Within PBE, wurtzite zinc selenide(11-20) (t_film = 6.1 Å) is found to have a surface energy per unit area of 0.3 J/m2. Experimentally, ZnSe (F-43m) has a surface energy of 0.6 J/m² ((110) face, fracture energy, fracture experiments).
Within rigid-ion Morse (force field), NiMgO2(10-10) (R-3m) (t_film = 3.5 Å) is found to have a surface energy per unit area of 1.9 J/m2.
The (100) surface of InCl (Cmcm) (6.4 Å film) was studied in PET-MAD-S 1.6 (machine-learned potential), where its surface energy per unit area equals 0.2 J/m2.
Within EAM (force field), Al2CuCo(100) (Pmn2_1) (t_film = 8.2 Å) is found to have a surface energy per unit area of 1.3 J/m2.